Computed values

r2SCAN predicts that In7V4Se14 [P3] (remark: the magnetic order is undecided) has a maximum magnetic moment on an individual atom of 1.50 μ_B, a magnetic polarization J of 0.08 T, a modulus of the electron spin polarization P(EF) of 81 % and a ferromagnetic stabilization energy relative to the lowest competing magnetic order of 0.0 meV per magnetic atom.
r²SCAN+U gives CoRuO2(BO3) [P212121] a maximum magnetic moment on an individual atom of 2.47 μ_B, a magnetic polarization J of 0.00 T and a ferromagnetic stabilization energy relative to the lowest competing magnetic order of -157 meV per magnetic atom.